DFT results

Ag on Rh's site in Rh in Fm-3m was studied in RPBE + defect scattering theory, where its residual resistivity increase per at.% of defects, dilute limit equals 2.25 μΩ cm per at.%. Within r2SCAN with semicore states, an In atom (bonded to 6 O at 2.11 to 2.35 Å) in amorphous In-Ga-Zn oxide (In:Ga:Zn = 3:1:2) (defect-free, quenched sample 5) (remark: such values missed their lab check, which had only other elements; a learned potential made the glass) is found to have a C_Q(¹¹⁵In) of 196 MHz. Within RPBE on r2SCAN+rVV10 geometries, the ZrN/Al₀.₇₅Sc₀.₂₅N/ZrN stack in short circuit ((0001)-oriented wurtzite film, Zr-terminated (111) electrodes) (idealized single-domain stack with sharp interfaces, film of 8 cation planes with minority cations ordered in zigzag chains, its in-plane lattice imposed on ZrN (NaCl prototype)) (remark: not checked against measurements; a band edge is near the Fermi level in r2SCAN+rVV10, so carriers may spill into the film) is found to have an E_⊥ in the film (normal to the film plane, negative if opposing P) of 6.2 MV/cm. MoO2Cl2 adsorbed on a full inhibitor layer of pinacolborane (bound by HBpin + H* → BC6H12O2* + H2; 1.7 per nm²) on amorphous Si₃N₄, surface groups: 4.3 NH₂/nm² + 4.3 NH/nm² (1.16 nm² surface unit cell) was studied in transition-state theory on rev-vdW-DF2//r2SCAN+rVV10 (remark: not checked against measurements; one patch of a glass that a learned potential made; the slab has a lower form; with estimated vibrations), where its log10 of the molecular desorption rate constant in s⁻¹ at 250 °C equals 12.5. An Al atom (bonded to 3 C) of gaseous triisopropylaluminium (Al(iPr)3) (isolated molecule) was studied in HSE06 ΔSCF on r2SCAN+rVV10 geometries (remark: its lab check passed, but lacked some of these elements), where its Al 2p3/2 CLS relative to Al coordinated to 3 Cl in an isolated AlCl₃ molecule equals -4.00 eV. solid Os(C7H8)(C6H8) (C7H8 has SMILES Cc1ccccc1, C6H8 has SMILES C1=CCCC=C1) (molecular crystal, space group P-1, Z = 2 in the primitive cell, hypothetical structure based on the Ru analogue) was studied in r2SCAN-D4//rev-vdW-DF2 (remark: the same calculation in rev-vdW-DF2 missed its lab check on differences between like compounds), where its E_sub (no ZPE or thermal corrections) equals 95.2 kJ/mol, its ΔH_sub(298 K) equals 89.6 kJ/mol and its ΔE_disp (D4 part of the static sublimation energy) equals 63.3 kJ/mol. Within scalar-relativistic r2SCAN, an isolated Rh⁰–Os⁰ atom pair (unrestricted formalism, lowest electronic state obtained) is found to have a ⟨S²⟩ at 1.5 Å of 0.76, a ⟨S²⟩ at 1.6 Å of 0.76, a ⟨S²⟩ at 1.8 Å of 8.80, a ⟨S²⟩ at 2 Å of 8.81 and a ⟨S²⟩ at 2.2 Å of 8.83. Within ωB97M-V//ωB97X-D3(BJ), the gas-phase dissociative ionization e⁻ + B(iPr)Cl2 → BCl2 + iPr⁺ + 2 e⁻ (remark: not checked against measurements) is found to have a thermochemical reaction threshold ΔE(0 K) of 11.53 eV.